DFT results

crystal; symmetry; method; result
BiS₂; C2/m; HSE06 with spin–orbit coupling; "undoped Seebeck coefficient (best conducting, 900 K) -311 μV/K; undoped Seebeck coefficient (second, 900 K) -48 μV/K; undoped Seebeck coefficient (third, 900 K) -505 μV/K"
AgAuTe; C2/m; HSE06 with spin–orbit coupling; "undoped Seebeck coefficient (300 K) 5 μV/K; undoped Seebeck coefficient (600 K) 11 μV/K; undoped Seebeck coefficient (900 K) 16 μV/K"